Simulation summary

formula	symmetry	theory	magnetic moment [μ_B/atom]
CaCu3Rh2Ge2O12	#201	DFT-r2SCAN	0.05
Mn3RuN	#221	DFT-r2SCAN	0.00